{"compound": "amorphous-phase InGaZnO4", "system": "H atom (of a hydroxyl; nearest O at 0.979 and 2.01 Å; its O has Zn at 1.91 Å (which has 4 O), Ga at 2.13 Å (5 O), In at 2.31 Å (6 O)) at interstitial H (charge +1; as a hydroxyl; nearest metals Zn at 2.2 Å, In at 2.5 Å, In at 2.6 Å, Ga at 2.6 Å and In at 2.7 Å)", "method": "LAK on r2SCAN geometries", "remark": "such values missed their lab check, which had only other elements; a learned potential made the glass", "²H quadrupolar coupling constant (C_Q) [MHz]": 0.251, "asymmetry parameter η of the electric field gradient tensor": 0.04}